Hg11 Mg4 Ni1 S16 [Fmm2]
functional: r²SCAN+rVV10
crystallographic density Dx: 6.18 g/cm^3
signed distance to the hull of all other phases (positive above): 69 meV/atom
cohesive energy: 2.73 eV atom⁻¹

cesium magnesium bromide (CsMgBr3) [P6_3/mmc]
functional: r²SCAN+rVV10
crystallographic density Dx: 4.14 g/cm^3
signed distance to the hull of all other phases (positive above): -39 meV/atom
cohesive energy: 3.32 eV atom⁻¹

Ga1 Ni3 [P6_3/mmc]
functional: r2SCAN meta-GGA
crystallographic density Dx: 9.20 g/cm^3
signed distance to the hull of all other phases (positive above): 14 meV/atom
cohesive energy: 4.46 eV atom⁻¹
electronic DOS g(EF): 0.69 per eV per atom

As1 Ga1 Se1 [Pnma]
functional: vdW-DF3-opt2
crystallographic density Dx: 5.06 g/cm^3
signed distance to the hull of all other phases (positive above): 26 meV/atom

As1 Sb1 Te3 [Pnma]
functional: r²SCAN+D4
crystallographic density Dx: 5.92 g/cm^3
signed distance to the hull of all other phases (positive above): 29 meV/atom

barium uranate (BaUO4) [Pbcm]
functional: r2SCAN meta-GGA
crystallographic density Dx: 7.49 g/cm^3
signed distance to the hull of all other phases (positive above): -70 meV/atom
cohesive energy: 6.59 eV atom⁻¹
lab value: density 7.56 g/cm³ (orthorhombic, 298 K)

lanthanum lutetium oxide (LaLuO3) [Pnma]
functional: r2SCAN meta-GGA
crystallographic density Dx: 8.21 g/cm^3
signed distance to the hull of all other phases (positive above): -12 meV/atom
cohesive energy: 7.14 eV atom⁻¹

Mg1 O16 Sr1 Zr7 [P1]
functional: DFT-LDA
crystallographic density Dx: 5.54 g/cm^3
signed distance to the hull of all other phases (positive above): 70 meV/atom

Ga1 O6 Sc3 [Ia-3]
functional: r2SCAN meta-GGA
crystallographic density Dx: 4.38 g/cm^3
signed distance to the hull of all other phases (positive above): 45 meV/atom
cohesive energy: 6.57 eV atom⁻¹

HfNb2Mo [F-43m]
functional: r2SCAN meta-GGA
crystallographic density Dx: 10.58 g/cm^3
signed distance to the hull of all other phases (positive above): 117 meV/atom
cohesive energy: 6.17 eV atom⁻¹
electronic DOS g(EF): 1.40 per eV per atom

Mn5 Ni8 Sn3 [R-3m]
functional: r2SCAN meta-GGA
crystallographic density Dx: 8.55 g/cm^3
signed distance to the hull of all other phases (positive above): 22 meV/atom
cohesive energy: 4.19 eV atom⁻¹
electronic DOS g(EF): 0.56 per eV per atom

Cl2 Re3 Se4 Tl1 [P-1]
functional: r²SCAN+rVV10
crystallographic density Dx: 8.09 g/cm^3
signed distance to the hull of all other phases (positive above): -2 meV/atom
cohesive energy: 4.70 eV atom⁻¹

NiRh2F9 [P321]
functional: r2SCAN meta-GGA
crystallographic density Dx: 4.84 g/cm^3
signed distance to the hull of all other phases (positive above): 57 meV/atom
cohesive energy: 3.79 eV atom⁻¹
electronic DOS g(EF): 0.39 per eV per atom

Cd4GeS6 [Cc]
functional: r2SCAN meta-GGA
crystallographic density Dx: 4.53 g/cm^3
signed distance to the hull of all other phases (positive above): 1 meV/atom
cohesive energy: 3.04 eV atom⁻¹
lab value: density 4.57 g/cm³ (monoclinic)

Bi1 La1 Sn1 [Cmcm]
functional: GGA-PBEsol
crystallographic density Dx: 8.60 g/cm^3
signed distance to the hull of all other phases (positive above): 2 meV/atom
electronic DOS g(EF): 0.41 per eV per atom

Cr4 S8 Si1 [F-43m]
functional: r2SCAN meta-GGA
crystallographic density Dx: 3.41 g/cm^3
signed distance to the hull of all other phases (positive above): 47 meV/atom
cohesive energy: 4.18 eV atom⁻¹